DFT results

* Fe-Ga-Sn compound Fe₃GaSn₂ [P6/mmm]: PBEsol+DMFT long-time d-shell moment in the paramagnet (maximum over sites) 1.688 Bohr magnetons, maximum short-time (τ = 0) d-shell moment 2.277 Bohr magnetons